Calculated properties

According to r²SCAN, V3CoNi2Si3 (#156) has an average DOS within approximately ±0.2 eV of the Fermi level of 0.764 states/eV per atom.

According to r2SCAN+SOC, BaAg2AlTe4 (#121) (fixed BaAg2AlSe4 cell) has an average DOS within approximately ±0.2 eV of the Fermi level of 0.297 states/eV per atom.